Simulation summary

## GaN, Mn_Ga-Fᵢ, charge 0, spin 3/2, about Cs symmetry, nucleus: Ga with 4 N at 1.93 to 1.94 Å, 3.26 Å from the atom with the most spin, mean of 2 alike
PBEsol on HSE06 geometries results
remark: the isotropic part lacks core polarization
A_iso(⁶⁹Ga): 27.3 MHz
dipolar hyperfine coupling T(⁶⁹Ga) (A∥ = A_iso + 2T): 1.90 MHz

## diamond-cubic Ge (space group Fd-3m), Ga on Ge's site next to a vacancy of Ge, at the measured lattice, charge -2, spin 1/2, about Cs symmetry, nucleus: Ga with 3 Ge at 2.43 Å, part of the defect, 3.73 Å from the atom with the most spin
PBEsol on HSE06 geometries results
remark: probably depends on the cell's size; sensitive to the k-mesh; the isotropic part lacks core polarization
A_iso(⁶⁹Ga): -6.90 MHz
dipolar hyperfine coupling T(⁶⁹Ga) (A∥ = A_iso + 2T): 2.66 MHz

## β-Ga2O3 (space group C2/m), Al on Ga's site next to Zn on Ga's site, charge 0, spin 1/2, on the Ga site with 4 O at a mean 1.84 Å and the Ga site with 6 O at a mean 2.00 Å, about C1 symmetry, nucleus: Ga with 6 O at 1.93 to 2.09 Å, 3.43 Å from the atom with the most spin
r2SCAN on HSE06 geometries results
remark: the isotropic part lacks core polarization; in a test radical the isotropic part was over 25% off the all-electron value
A_iso(⁶⁹Ga): -20.0 MHz
dipolar hyperfine coupling T(⁶⁹Ga) (A∥ = A_iso + 2T): 0.40 MHz

## GaAs, point defect Wᵢ, charge +1, spin 1/2, about C3v symmetry, nucleus: Ga with 4 As at 2.44 to 2.46 Å, 4.73 Å from the atom with the most spin, mean of 3 alike
DD-PBE0 on HSE06 geometries results
remark: the isotropic part lacks core polarization
A_iso(⁶⁹Ga): 23.6 MHz
dipolar hyperfine coupling T(⁶⁹Ga) (A∥ = A_iso + 2T): 1.59 MHz

## GaP, S_P-V_Ga, charge -1, spin 1/2, about Cs symmetry, nucleus: Ga with 4 P at 2.34 to 2.38 Å, 2.34 Å from the atom with the most spin, mean of 2 alike
DD-PBE0 on HSE06 geometries results
remark: the isotropic part lacks core polarization
A_iso(⁶⁹Ga): -29.5 MHz
dipolar hyperfine coupling T(⁶⁹Ga) (A∥ = A_iso + 2T): 1.27 MHz